crystal & system & theory & shortest bond length Y-C [Å] & longest bond length Y-C [Å] & bond length Y-O (to the surface) [Å] & height above the adsorbate-free surface's top heavy atom [Å] \\
\hline
α-cristobalite SiO2 (101) with silanol number αOH = 4.9 nm⁻² (single silanols) & Y atom (bonded to 15 C, and to O of the surface) of intact adsorbed YCp3, coverage 0.61 per nm² & r²SCAN+rVV10 & 2.67 & 2.78 & 2.48 & 2.4 \\